First-principles data

* N-decorated V_O near the interface between Al2SiO5 and GaN(0001), 0.8 Å into the amorphous Al2SiO5 from interface 1, the Ga face, (0001), of GaN against Al2SiO5: DFT (r2SCAN) (remark: one site in one model; a lower structure may be missing; not checked against measurements) passivation reaction energy (negative if exothermic) exchanging atoms with N2 molecules (Fermi level at mid-gap of GaN) 1.29 eV, passivation reaction energy (negative if exothermic) from NH3, releasing 3/2 H2 (Fermi level at mid-gap of GaN) 2.28 eV
* O-vacancy–N complex near the interface of SiO2 on the basal polar faces of 4H-SiC, 0.9 Å into the amorphous SiO2 from interface 1, the Si face, (0001), of 4H-SiC against SiO2: HISS (remark: one site in one model; not checked against measurements) passivation reaction energy (negative if exothermic) exchanging atoms with N2 molecules (Fermi level at mid-gap of 4H-SiC) -0.87 eV, passivation reaction energy (negative if exothermic) from NH3, releasing 3/2 H2 (Fermi level at mid-gap of 4H-SiC) 0.35 eV
* model 3 of an N-containing O vacancy near the interface of SiO2 on Si(001), 5.6 Å into the amorphous SiO2 from interface 1: DFT (r2SCAN) (remark: one site in one model; not checked against measurements) passivation reaction energy (negative if exothermic) exchanging atoms with N2 molecules (Fermi level at mid-gap of Si) -1.64 eV, passivation reaction energy (negative if exothermic) from NH3, releasing 3/2 H2 (Fermi level at mid-gap of Si) -0.65 eV
* near-interface V_O–N complex for a-Al2O3 on SnO(001), 2.7 Å into the SnO from interface 1: HSE06+D3(BJ) (remark: one site in one model; includes a wider rearrangement of the stack; a lower state of another sort isn't counted; not checked against measurements) passivation reaction energy (negative if exothermic) exchanging atoms with N2 molecules (Fermi level at mid-gap of SnO) 0.99 eV, passivation reaction energy (negative if exothermic) from NH3, releasing 3/2 H2 (Fermi level at mid-gap of SnO) 2.11 eV